r2SCAN run on SrMg2Pt (#63) finished: shortest Mg–Pt distance = 2.74 Å, shortest Sr–Pt distance = 3.19 Å
r2SCAN run on ScMgGa2 (#123) finished: shortest Mg–Ga distance = 2.92 Å, shortest Sc–Ga distance = 2.92 Å
r2SCAN run on SrPd2Sb (#62) finished: shortest Pd–Sb distance = 2.67 Å, shortest Sr–Pd distance = 3.12 Å
r²SCAN+rVV10 run on C14H12O2 (P-1) finished: shortest C–H distance = 1.08 Å, shortest C–O distance = 1.21 Å, smallest carbon–carbon separation d_min = 1.38 Å
r²SCAN+U run on KSrPuBr6 (P-31c) finished: shortest Pu–Br distance = 2.89 Å, shortest Sr–Br distance = 3.05 Å, shortest K–Br distance = 3.32 Å
r2SCAN run on Cr2RhPt9 (#123) finished: shortest Cr–Pt distance = 2.73 Å, smallest platinum–platinum separation d_min = 2.75 Å, shortest Rh–Pt distance = 2.76 Å
r2SCAN run on Fe2HfSb (Fm-3m) finished: shortest Fe–Hf distance = 2.70 Å, shortest Fe–Sb distance = 2.70 Å
r²SCAN+rVV10 run on SrZrSb2 (#160) finished: shortest Zr–Sb distance = 2.93 Å, shortest Sr–Sb distance = 3.28 Å
r²SCAN+rVV10 run on Rb2KAmCl6 (R-3m) finished: shortest Am–Cl distance = 2.69 Å, shortest K–Cl distance = 3.00 Å, shortest Rb–Cl distance = 3.37 Å
r²SCAN+rVV10 run on Cs2GdScSe4 (P-3m1) finished: shortest Sc–Se distance = 2.78 Å, shortest Gd–Se distance = 2.88 Å, shortest Cs–Se distance = 3.54 Å
r2SCAN run on Ca2FeIr3Ga4 (P-4m2) finished: shortest Ir–Ga distance = 2.50 Å, shortest Fe–Ga distance = 2.52 Å, shortest Ca–Ir distance = 3.10 Å
r²SCAN+U run on Rb2Cu3PdF12 (R-3m) finished: shortest Cu–F distance = 1.90 Å, shortest Pd–F distance = 1.92 Å, shortest Rb–F distance = 2.96 Å
r²SCAN+rVV10 run on AgCdScBr6 (P-31c) finished: shortest Sc–Br distance = 2.65 Å, shortest Cd–Br distance = 2.76 Å, shortest Ag–Br distance = 2.86 Å
r²SCAN+rVV10 run on RbHgInCl4 (#11) finished: shortest In–Cl distance = 2.36 Å, shortest Hg–Cl distance = 3.36 Å, shortest Rb–Cl distance = 3.41 Å
r2SCAN run on La12Ni6Si (#204) finished: smallest nickel–nickel separation d_min = 2.57 Å, shortest La–Ni distance = 2.76 Å, shortest La–Si distance = 3.61 Å
r2SCAN run on RhZn15 (#187) finished: smallest zinc–zinc separation d_min = 2.63 Å, shortest Rh–Zn distance = 2.64 Å
r2SCAN run on LaZnGa3 (#119) finished: smallest gallium–gallium separation d_min = 2.48 Å, shortest Zn–Ga distance = 2.57 Å, shortest La–Ga distance = 3.32 Å
r2SCAN run on La2Ni3PdSn4 (#115) finished: shortest Ni–Sn distance = 2.52 Å, shortest Pd–Sn distance = 2.63 Å, shortest La–Ni distance = 3.38 Å
r2SCAN run on Y2Pd2In3 (#12) finished: shortest Pd–In distance = 2.73 Å, shortest Y–Pd distance = 2.99 Å
r2SCAN run on La5Ge3P (#193) finished: shortest La–P distance = 2.89 Å, shortest La–Ge distance = 3.21 Å
r2SCAN run on Sr3CaPd8 (R3m) finished: smallest palladium–palladium separation d_min = 2.74 Å, shortest Sr–Pd distance = 3.19 Å, shortest Ca–Pd distance = 3.20 Å
r2SCAN run on GdPd2Si2 (#139) finished: smallest silicon–silicon separation d_min = 2.34 Å, shortest Pd–Si distance = 2.46 Å, shortest Gd–Si distance = 3.17 Å
r2SCAN run on Pd8Se (#139) finished: smallest palladium–palladium separation d_min = 2.76 Å, shortest Pd–Se distance = 2.78 Å
r2SCAN run on Mg3Rh2PdSn3 (#189) finished: shortest Mg–Pd distance = 2.66 Å, shortest Mg–Rh distance = 2.72 Å, shortest Pd–Sn distance = 2.83 Å